Computed values

Q: What does r2SCAN+rVV10 give for Hg3In2Se6 (R3)?
A: The formation energy from the elements is -0.44 eV per atom.

Q: What does r2SCAN+U give for ScV2O6 (C2/m)?
A: The formation energy from the elements is -2.79 eV per atom.

Task: estimate the HSEsol result for Ba(SCN)Cl (P2_1/m).
Answer: formation energy from the elements -1.21 eV per atom

Q: What does r2SCAN+rVV10 give for BiO2 (C2/c)?
A: The formation energy from the elements is -1.18 eV per atom.

Task: estimate the revTPSS result for ThAg2Cd (Fm-3m).
Answer: formation energy from the elements -0.15 eV per atom

Q: What does DFT-r2SCAN give for Hf2OsRh (Fm-3m)?
A: The formation energy from the elements is -0.82 eV per atom.

Task: estimate the DFT-r2SCAN result for Mn3Ga9Si (P6_3/mmc).
Answer: formation energy from the elements -0.06 eV per atom

Task: estimate the DFT-r2SCAN result for Ta2InC (P63/mmc).
Answer: formation energy from the elements -0.46 eV per atom

Task: estimate the r2SCAN+rVV10 result for ordered GaAl2O5 (Pnnm).
Answer: formation energy from the elements -2.65 eV per atom

Q: What does HSE06+D3 give for Ag2CdSiTe2Se2 (C2)?
A: The formation energy from the elements is -0.29 eV per atom.

Task: estimate the DFT-HSE06 result for Sr3ZnON2 (P4/mmm).
Answer: formation energy from the elements -1.15 eV per atom

Task: estimate the DFT-r2SCAN result for V4SiSb2 (I4/mcm).
Answer: formation energy from the elements -0.40 eV per atom